1. Ba2Ni (C2/m, no. 12): r2SCAN+rVV10 volumetric mass density 4.25 g/cm³, signed distance to the hull of all other phases (positive above) 39 meV per atom, cohesive energy Ec 3.08 eV/atom, density of states at the Fermi energy 0.80 per eV per atom
2. Ag3(SO4)4 (I-42d, no. 122): r²SCAN (remark: the magnetic order is undecided) largest site-resolved magnetic moment 0.46 μ_B, μ_0M_s 0.00 T, energy gain of the FM state over the most stable alternative spin configuration 0.0 meV per magnetic atom
3. Mg11Ni24VO36 (Cmmm, no. 65): r2SCAN+U E_form -1.82 eV/atom
4. MoMn2FeSn8 (P422, no. 89): r²SCAN E_form 0.06 eV/atom
5. LiZr3NiPt2AlSn2 (Imm2, no. 44): PBEsol volumetric mass density 9.04 g/cm³, signed distance to the hull of all other phases (positive above) 32 meV per atom
6. Mg2Mn3O8 (R-3m, no. 166): r²SCAN volumetric mass density 4.04 g/cm³, signed distance to the hull of all other phases (positive above) 31 meV per atom, cohesive energy Ec 5.08 eV/atom
7. BaCu3Ni4(P2O7)4 (P2): r2SCAN+U V/N 11.2 Å³/atom
8. Gd12Al16Hf3O48 (R-3, no. 148): HSE06 calculated band gap 5.47 eV